dissociation of adsorbed Ti(N(CH3)2)4 into adsorbed Ti(N(CH3)2)3 and N(CH3)2 on Al-terminated Al3Ti(110)
functional: rev-vdW-DF2
remark: the barrier may be too low, as DFT didn't follow the whole path
Ti-N distance in the transition state (breaking bond): 3.17 Å
magnitude of the transition state's imaginary frequency (rigid slab): 44 cm-1
net Bader charge on the adsorbate in the transition state: -0.83 e
zero-point correction to the forward barrier: -0.06 eV